Simulation summary

Formula, Space group, Functional, max. polar LO freq. [cm-1]
La3NTe3, "C2/m, monoclinic", r2SCAN and r2SCAN+rVV10, 503
BiScTe3, R3m, r2SCAN and r2SCAN+rVV10, 243
BaMgF4, "Cmc2_1, orthorhombic", DFT (r2SCAN), 568
NaMg4V3O12, "I-42d, tetragonal", DFT (r2SCAN), 937
LaAs2, "P2_1/c, monoclinic", r2SCAN and r2SCAN+rVV10, 233
glaserite-type K3ScV2O8, -, DFT (r2SCAN), 1011
Tl3ThF7, "Cmcm, orthorhombic", DFT (r2SCAN), 473
NbSeCl3, "P2/c, monoclinic", r2SCAN and r2SCAN+rVV10, 379
SrBi2O(BO3)2, "P6_3/m, hexagonal", r2SCAN and r2SCAN+rVV10, 1376
Pd2Sc2O7, Fd-3m, DFT (r2SCAN), 719
SiO2, C2221, DFT (r2SCAN), 1284
La2(CN2)NCl, "Cmmm, orthorhombic", DFT (r2SCAN), 2164
K2PaF7, C2/c, DFT (r2SCAN), 543
Ba4RhSbO8, Cmmm, DFT (r2SCAN), 691
Cu2WTe4, "I-42m, tetragonal", r2SCAN and r2SCAN+rVV10, 247
SrNiSi2O6, "C2/c, monoclinic", r2SCAN+U and HSE06, 1114
Ru2O5, "C2/m, monoclinic", r2SCAN and PBEsol+U, 840
CuCoSnS4, "Imma, orthorhombic", DFT (r2SCAN), 401
BiSb3Te6, "R3m, rhombohedral", r2SCAN and r2SCAN+rVV10, 171
BaSiTeO6, P312, DFT (r2SCAN), 815
NiC4N6, "P4_2/mnm, tetragonal", r2SCAN and HSE06, 2353
BaPtTeO6, "P312, trigonal", DFT (r2SCAN), 676
AgSi2BO6, "C2/c, monoclinic", DFT (r2SCAN), 1228
MgRhF6, "R-3, rhombohedral", PBEsol+U, 670